With r2SCAN, we obtain for Ba2 Cu1 O4 Sc1 [P4/mmm, tetragonal] (species: H2O) an exothermicity of the H2O uptake reaction of 1.26 eV per molecule and a first-step H2O uptake by mass of 6.0 %.